First-principles data

1. ordered Ta8Al0.5Ga0.5 in C2/m, No. 12: GGA-PBEsol DOS within ~0.4 eV of E_F 0.949 states/eV per atom, mixing enthalpy with respect to I4/mmm Ta8Al and I4/mmm Ta8Ga 0.793 meV atom⁻¹